NiPtSi2 [#26]
functional: LDA
density of states within about 0.2 eV of the Fermi level: 0.257 states/eV per atom

H4NF-I, neutral hydrogen vacancy (V_{H}) (site 2 of 2), 36-atom cell
functional: r2SCAN
mean outward shift of the defect site's first shell of neighbours: 0.610 Å
largest shift of a host atom: 0.610 Å

(11-20) SnGe2SeTe2 surface [#156], 4.2 Å film
functional: LDA
electron affinity: 4.17 eV

SnTiZn2O6 [#146]
functional: PBEsol
density: 6.078 g/cm³
mean distance to the nearest neighbour: 1.953 Å
lattice constant a: 5.190 Å
lattice constant c: 13.82 Å
mean distance from Ti to its 3 nearest neighbours: 1.904 Å
mean distance from Sn to its 3 nearest neighbours: 2.034 Å

NaO3Br [#198]
functional: r2SCAN
remark: doubtful
mean distance to the nearest neighbour: 1.815 Å
shortest distance between two atoms: 1.673 Å

SrZn2Ag [P4/mmm], (110) surface, 4.9 Å film
functional: RPBE
work function: 2.91 eV

YCBr [#12], free-standing 2D crystal, 1 layer
functional: vdW-DF-cx
energy of formation: -1.29 eV per atom

MoZrHf2O8 [#38]
functional: WC
largest spin moment on one atom: 1.640 μB

ZnIn2Se4 [I-4], Hf substituting for In (site 1 of 2), under -1% of biaxial strain in the (001) plane, 10% Hf
functional: PBE
remark: doubtful: the moment doesn't fit the electron count, so bands are partly filled on this k-mesh
net spin moment of the cell: 0.748 μB
largest spin moment on one atom: 0.134 μB

Ni2Co2Zr3Si5 [#25], manganese-on-cobalt substitution (Mn_{Co}) (next to 6 Si and 2 Zr), 25% Mn
functional: PBEsol
density of states within about 0.4 eV of the Fermi level: 0.395 states/eV per atom

HfSi3O8 [#12], nitrogen-on-oxygen substitution (N_{O}) (site 2 of 3), 12.5% N
functional: PBEsol
net spin moment of the cell: 1 μB
largest spin moment on one atom: 0.510 μB

HfZrTiN3 [Imm2], (010) surface, 4.4 Å film
functional: PBEsol
surface energy: 1.61 J/m²